First-principles data

r²SCAN gives MnPd5Bi (P4/mmm) a saturation magnetization of 0.45 T and a spin polarization at EF of 15 %.
r²SCAN predicts that the 193Ir Mössbauer spectrum of Co2Ir (C2/m) has an Ir IS vs. Ir metal of 0.53 mm/s.
r²SCAN gives CaIrZn4 (Pmma) a Fermi-level density of states of 0.36 per eV per atom.
r²SCAN gives CsEuCr2O8 (P-3m1) a volume per atom of 20.2 Å3/atom.
r²SCAN gives Ir3PdSi4 (Pm) a worst-axis ρ0λ of 71.8 ×10⁻¹⁶ Ω m².
r²SCAN predicts that LiAlSeS (Cc) has a zz component of the Li electric-field-gradient tensor in its principal axis system of 0.074 ×10²¹ V/m², a (Vxx − Vyy)/Vzz at the Li site of 0.17, a magnitude of the Li quadrupole coupling constant of 0.071 MHz, a frequency of the uppermost Li NQR line of 0.036 MHz, a zz component of the Al electric-field-gradient tensor in its principal axis system of 0.30 ×10²¹ V/m² and a (Vxx − Vyy)/Vzz at the Al site of 0.88.
r²SCAN gives rock-salt GaTe (Fm-3m) a Ga 4s contribution to N(EF) in states per eV per Ga atom of 0.24, a Ga 4p contribution to N(EF) in states per eV per Ga atom of 0.16, a Te 5s contribution to N(EF) in states per eV per Te atom of 0.017 and a Te 5p contribution to N(EF) in states per eV per Te atom of 0.31.
r2SCAN+U predicts that BaNi2In8O15 (Cmc21) has a ΔE_hull of 21 meV atom⁻¹ and a calculated density of 6.93 g/cm3.
r2SCAN+rVV10 gives C12H20 (P-1) a calculated energy gap of 4.12 eV.
r²SCAN gives ordered CuBSe1.5S0.5 (C2) a zz component of the Cu electric-field-gradient tensor in its principal axis system of 3.12 ×10²¹ V/m², a (Vxx − Vyy)/Vzz at the Cu site of 0.20, a magnitude of the Cu quadrupole coupling constant of 16.6 MHz, a frequency of the uppermost Cu NQR line of 8.34 MHz, a zz component of the B electric-field-gradient tensor in its principal axis system of -0.078 ×10²¹ V/m² and a (Vxx − Vyy)/Vzz at the B site of 0.97.
r²SCAN predicts that LaPrO2Te (I4mm) (remark: 4f levels left out) has a ΔE_hull of 0.0 meV atom⁻¹, a calculated density of 6.58 g/cm3 and a formation energy with SOC of -3.210 eV atom⁻¹.
r²SCAN gives Ra2PoO5 (C2/c) an E_form of -1.93 eV atom⁻¹.
r²SCAN gives Pd5AlSi (P4/mmm) a wavelength of the reflectance dip of 740 nm and a minimum reflectance of the dip of 56 %.
r²SCAN gives Mg5NiPt6 (Immm) a volume per atom of 15.0 Å3/atom.
r2SCAN+rVV10 predicts that In12Bi3Sb (P4/mmm) has a worst-axis ρ0λ of 13.4 ×10⁻¹⁶ Ω m².
r²SCAN gives YMg4Ir (Pmma) an yttrium 4d occupation number per atom of 2.5, an Y 4d-band center vs. EF (occupied states) of -1.54 eV, an iridium 5d occupation number per atom of 8.7 and an Ir 5d-band center vs. EF (occupied states) of -2.46 eV.